Calculated properties

1. hexafluoroacetylacetone (enol) adsorbed on hydroxylated α-Al2O3(0001), with 15.3 bridging OH per nm², coverage 0.73 per nm², intact: HSE06-D3//r2SCAN+rVV10 (remark: not checked against measurements; at best metastable, as a reacted form is lower in r2SCAN+rVV10) adsorption energy E_ads (negative = exothermic) -0.75 eV
2. HfCp(NMe2)3 adsorbed on Si(100)-(2×1), with one OH and one H on each dimer, and every OH on the same side of the row, coverage 0.85 per nm², intact: r2SCAN+rVV10 (remark: not checked against measurements) adsorption energy E_ads (negative = exothermic) -1.00 eV
3. AlCl3 on a-SiO2 with 2.1 OSiMe3 and 2.1 OH per nm², coverage 0.69 per nm², intact: RPA@PBEsol//r2SCAN+rVV10 (remark: not checked against measurements; distant slab atoms move, so it may depend on the cell's size; one small patch, and a learned potential made the glass; counts from the monomer, though the vapour can be largely dimers; the surface is metastable, as it has a lower form) adsorption energy E_ads (negative = exothermic) -1.43 eV